First-principles data

[r²SCAN] TiW3N4 (space group Pm-3m): photon-energy span of the hyperbolic band = 0.00 eV, C* = 4, CIE 1976 lightness (L*) = 97, a* (redness/greenness) = -1, colour coordinate b* = 4, minimum ħω_p over polarizations = 8.58 eV